At the DFT-r2SCAN level, Co4Pt5Ni4 (I4/m) shows a formation energy per atom of -0.09 eV per atom.

At the DFT-HSE06 level, a molybdenum-for-tungsten substitution in CN₂VW₂ (P6̄m2, hexagonal) (1/8 substitution) shows an electronic density of states near the Fermi level (within about 0.4 eV) of 0.281 states/eV per atom.

According to DFT-HSE06, Cl₄Cs₂F₂Ge (I4/mmm, tetragonal) has a lattice parameter along the a axis of 7.180 Å, a c of 10.32 Å, a mass density of 3.236 g/cc, a mean distance to the closest neighbouring atom of 2.429 Å and an average Cl nearest-neighbor distance of 2.302 Å.

According to vdW-DF-cx, the (11-20) surface of SrIr2CuGa4 (R-3m) (6.3 Å film) (remark: doubtful: it includes the strain energy of another functional's geometry) has a surface energy of 1.32 J/m².

According to DFT (LDA), In substituting for Zn in La2Rh3Zn (R-3m) (1 in 4) has an electronic density of states near the Fermi level (within about 0.4 eV) of 0.488 states/eV per atom.

At the DFT-PBEsol level, Sn7C (P-43m) shows a volume per atom of 29.3 Å³/atom.

According to DFT-PBEsol, the NbTa₄W(101) surface (P4/mmm, tetragonal) (9.3 Å thick film) has a WF of 3.92 eV.

At the optPBE-vdW level, NiPd₃Rh (Cm, monoclinic) (remark: doubtful: it includes the strain energy of another functional's geometry) shows a mixing energy relative to Rh₄Ni and Pd₄Ni in the I4/m structure of 44.35 meV atom⁻¹.